Calculated properties

DFT-r2SCAN gives a pair of substitutional F and S atoms on the Cu sublattice of Cu (#225) (108-site cell, d<sub>pair</sub> = 3.74 Å, site-to-site distance 4.37 Å, 2 host neighbors in common) (remark: this method missed its lab check on indium's pairs in Cu and Ag) an E<sub>bind</sub> (> 0 attractive, < 0 repulsive) of 0.014 eV.